First-principles data

With DFT (r2SCAN), we obtain for Sc2Re3Al (P63/mmc) a formation energy of -0.44 eV atom⁻¹.